formula & symmetry & case & method & result \\
\hline
In2PAs & P3m1 & +2.4% biaxial strain in the (0001) plane & DFT-PBEsol & softest optical mode frequency at q = 0 (negative if unstable) 36.55 cm⁻¹ \\
Pb7HgTe8 & Pmmm & - & DFT-PBEsol & E_form -0.31 eV atom⁻¹ \\
CsBaAs & P4/nmm, tetragonal & - & DFT-PBEsol & bulk modulus B_0 18 GPa \\
CsLiS & P4/nmm, tetragonal & - & LAK & theoretical bandgap 2.91 eV \\
BaMgO2 & P4/nmm, tetragonal & - & DFT (LDA) & m_e* 0.48 m_e \\
CaGaH5 & P2_1, monoclinic & - & DFT-PBEsol & E_form -0.22 eV atom⁻¹ \\
VS2IBr & P-1, triclinic & - & HSE06+D3 & theoretical bandgap 2.05 eV \\
Sc4In2GaN7 & R3m, rhombohedral & - & HISS & theoretical bandgap 2.70 eV \\